DFT results

Calculations on chalcopyrite GaInP2 with DFT-r2SCAN yield an energy cost of the most favourable interchange of two atoms of different species of 0.17 eV. With DFT-r2SCAN, we obtain for Co4Fe3Ga in Im-3m (elements: metals) an energy cost of the most favourable interchange of two atoms of different species of -0.28 eV.